a-InGaZnO₄ (cooling rate 3 K/ps), In atom (with a share of the trapped electrons; neighbours O at 2.17, 2.18, 2.32, 2.37 and 2.44 Å; nearest metal Zn at 2.65 Å; 1.87 Å from the defect) at an O vacancy (charge 0; the missing O was bonded to 2 In, 1 Ga and 1 Zn; nearest metals Zn at 1.5 Å, In at 1.9 Å, Ga at 2.1 Å, In at 3.0 Å and Ga at 3.6 Å)
functional: HSE06 ΔSCF on r2SCAN geometries
remark: not checked against measurements; a learned potential made the glass; includes a lasting rearrangement of the glass
core-level In 3d binding-energy shift (relative to its element's mean in the defect-free film): -0.91 eV